Computed values

At the r2SCAN with HSE06 band edges level, a lanthanum dopant on a barium site in Al1 Ba1 Nb1 O5 (C2/c) (remark: further charges may be stable) shows a (+/0) charge transition level below the CBM of 0.52 eV.
According to r²SCAN, hollandite-type KIr$_{4}$O$_{8}$ (I4/m) has an unsigned on-site spin magnetic moment (Ir, w/ SOC) of 0.17 Bohr magnetons.
At the r2SCAN with spin–orbit coupling level, Cr1 Sc1 Si1 (Pnma) shows a magnetocrystalline anisotropy K of 0.19 MJ/m³ and a magnetic anisotropy energy (MAE) of 0.062 meV per magnetic atom.
According to r2SCAN with spin–orbit coupling, Co1 Ir5 (Cmmm) has a magnetocrystalline anisotropy K of 3.60 MJ/m³ and a magnetic anisotropy energy (MAE) of 1.9 meV per magnetic atom.
At the r2SCAN+rVV10 level, a Cr (110) coating on Mo$_{2}$C (110) shows a Young contact angle θ$_{Y}$ of 70 °.
At the DD-RSH-CAM level, an oxygen dopant on a selenium site in Ag1 Bi1 P2 Se6 (R-3) (18f lattice site located at 0.0, 0.37, 0.63) shows a (0/2−) charge transition level above the VBM of 2.06 eV and a (0/2−) charge transition level below the CBM of 0.12 eV.
According to r2SCAN+rVV10, Cs4AuI2Br (P2/m) has an EFG tensor eigenvalue V$_{zz}$ for Au of -1.26 ×10²¹ V/m², an EFG asymmetry parameter η at the Au site of 0.05, an unsigned quadrupole coupling constant (QCC) of Au of 16.7 MHz and a highest-frequency Au NQR line of 8.35 MHz.
At the r2SCAN+rVV10 shifted to the HSE06 gap level, K3 Nb1 Pb2 S6 (C2/m) shows a 589 nm refractive index of 1.95.
At the r²SCAN level, Th2Hg (I4/mcm) shows an EFG tensor eigenvalue V$_{zz}$ for Hg of 20.4 ×10²¹ V/m² and an EFG asymmetry parameter η at the Hg site of 0.00.
According to r2SCAN with spin–orbit coupling, Ni2 Pt4 Rh3 (C2/m) has an orbital moment per Ni atom (M ∥ a) of 0.048 Bohr magnetons and a μ$_{orb}$ of Ni (spins ∥ [0.30 0 1]) of 0.022 Bohr magnetons.
At the r²SCAN level, the 197Au Mössbauer resonance in Au2 Pd1 Zn6 (Immm) shows a Mössbauer quadrupole splitting of gold of 1.54 mm/s, an EFG tensor eigenvalue V$_{zz}$ for Au of 14.5 ×10²¹ V/m² and an EFG asymmetry parameter η at the Au site of 0.17.
According to r2SCAN with HSE06 band edges, a chlorine dopant on an oxygen site in potassium triniobate (Cmcm) (8f lattice site located at 0, 0.43, 0.56) (remark: further charges may be stable) has a (+/0) charge transition level above the VBM of 3.62 eV and a (+/0) charge transition level below the CBM of 0.51 eV.
According to r2SCAN+U+rVV10, Fe(O2)F2 (P-1) has an EFG tensor eigenvalue V$_{zz}$ for Fe of 15.3 ×10²¹ V/m², an EFG asymmetry parameter η at the Fe site of 0.41, an EFG tensor eigenvalue V$_{zz}$ for O of 14.4 ×10²¹ V/m², an EFG asymmetry parameter η at the O site of 0.01, an unsigned quadrupole coupling constant (QCC) of O of 8.91 MHz and a highest-frequency O NQR line of 2.67 MHz.
According to r2SCAN+rVV10, Br4 Cs8 I3 (C2/m) has a convex hull distance ΔE$_{hull}$ of 63 meV per atom, a crystal binding energy relative to isolated atoms of 2.86 eV atom⁻¹, a mass density of 3.54 g/cc and a formation enthalpy with spin-orbit coupling of -1.751 eV atom⁻¹.
According to r²SCAN, Au4 Ba8 Mg1 (C2/m) has a ρλ along the worst axis of 57.3 ×10⁻¹⁶ Ω m² and a transport spin polarization of -5 %.
At the r2SCAN with spin–orbit coupling level, FeCo4 (C2/m) shows a μ$_{orb}$ of Fe (spins ∥ [−0.08 0 1]) of 0.051 Bohr magnetons and a μ$_{orb}$ of Fe (spins ∥ [0.43 0 1]) of 0.050 Bohr magnetons.
At the r2SCAN+U level, Al1 F6 In1 V1 (P312) shows a one-dimensional r.m.s. amplitude of vibration of indium atoms at 0 K of 0.056 Å, a one-dimensional r.m.s. amplitude of vibration of aluminum atoms at 0 K of 0.050 Å, a one-dimensional r.m.s. amplitude of vibration of vanadium atoms at 0 K of 0.047 Å and a one-dimensional r.m.s. amplitude of vibration of fluorine atoms at 0 K of 0.067 Å.
At the r2SCAN with hybrid band edges level, the a-Tm$_{2}$O$_{3}$/Si interface (remark: a learned potential made the glass; this method failed its lab check; 4f levels left out) shows a conduction band offset (Tm$_{2}$O$_{3}$ relative to Si) of 1.733 eV.
At the r2SCAN shifted to the HSE06 gap level, N4 Pr2 Pu1 (Pbam) shows a refractive index in the long-wavelength limit of 3.01, an ion-clamped dielectric constant of 9.10, a 589 nm refractive index of 3.33, a birefringence in the long-wavelength limit of 0.396, a birefringence at a wavelength of 589 nm of 0.418 and a direct absorption onset at α = 1 μm⁻¹ of 1.91 eV.
According to r²SCAN, In1 Pt2 Sr1 (R-3m) has an EFG tensor eigenvalue V$_{zz}$ for Pt of 20.3 ×10²¹ V/m² and an EFG asymmetry parameter η at the Pt site of 0.00.
At the r2SCAN with HSE06 band edges level, interstitial oxygen in Ge1 O6 Sr1 Te1 (P312) shows a no. of unpaired electrons for defect charge +2 of 0.00.
At the r2SCAN+rVV10 level, Au2 Br6 Np1 (C2/c) shows an occupied Br 4p band centre relative to the VBM of -2.80 eV.
According to r2SCAN with spin–orbit coupling, Ni6RhIr (P-6m2) has a magnetocrystalline anisotropy K of 0.87 MJ/m³.
At the r2SCAN+rVV10 level, ZnIn2Se2S2 (C2) shows a one-dimensional r.m.s. amplitude of vibration of zinc atoms at 298 K of 0.120 Å, a one-dimensional r.m.s. amplitude of vibration of indium atoms at 298 K of 0.114 Å, a one-dimensional r.m.s. amplitude of vibration of selenium atoms at 298 K of 0.110 Å and a one-dimensional r.m.s. amplitude of vibration of sulfur atoms at 298 K of 0.112 Å.
According to G0W0@r2SCAN, iron trigallide (P4$_{2}$/mnm) (geometry: r2SCAN) has a calculated min. direct gap of 0.84 eV.
According to r²SCAN, Sr2IrIn6 (P-3m1) has an EFG tensor eigenvalue V$_{zz}$ for Ir of -7.53 ×10²¹ V/m² and an EFG asymmetry parameter η at the Ir site of 0.00.
According to r²SCAN, the 193Ir Mössbauer spectrum of Sc4IrAu3 (P4/mmm) has a Mössbauer quadrupole splitting of iridium of -0.09 mm/s, an EFG tensor eigenvalue V$_{zz}$ for Ir of -0.56 ×10²¹ V/m² and an EFG asymmetry parameter η at the Ir site of 0.00.
According to r²SCAN, Ba2 Pt2 Zn1 (Fdd2) has an EFG tensor eigenvalue V$_{zz}$ for Pt of -29.0 ×10²¹ V/m² and an EFG asymmetry parameter η at the Pt site of 0.72.
At the r²SCAN level, amorphous Sc0.8Ta0.2O1.7 on GaN (remark: a learned potential made the glass) shows an insulator density of 4.777 g/cc and an ε$_{∞}$ of the gate dielectric of 4.193.
According to r²SCAN, Au1 Cu1 Pd4 (P4/mmm) has an EFG tensor eigenvalue V$_{zz}$ for Au of 1.25 ×10²¹ V/m² and an EFG asymmetry parameter η at the Au site of 0.00.
According to r²SCAN, the Li/Cd$_{2}$SeTe (001) metal-semiconductor junction has an energy per unit interface area of -3.95 J/m2.
At the r²SCAN level, Au1 Pd1 Y1 Zn1 (R3m) shows an EFG tensor eigenvalue V$_{zz}$ for Au of 18.1 ×10²¹ V/m², an EFG asymmetry parameter η at the Au site of 0.00, an unsigned quadrupole coupling constant (QCC) of Au of 239 MHz and a highest-frequency Au NQR line of 120 MHz.